DFT (r2SCAN) predicts that an O atom (bonded to 3 In and 1 Zn; 3.68 Å from the defect) at an O vacancy (charge 0; the missing O was bonded to 1 In, 1 Ga and 1 Zn; nearest metals Ga at 1.5 Å, In at 1.9 Å, Zn at 3.0 Å, Zn at 3.4 Å and Zn at 3.7 Å) in amorphous InGaZnO4 of low density (5.24 g/cm³) (remark: not checked against measurements; a learned potential made the glass; with the core hole its sign may differ) has a ΔE$_B$(O 1s, initial state) with respect to the pristine-film O average of -0.29 eV and a defect-induced initial-state shift in the O 1s binding energy of the same atom of -0.01 eV.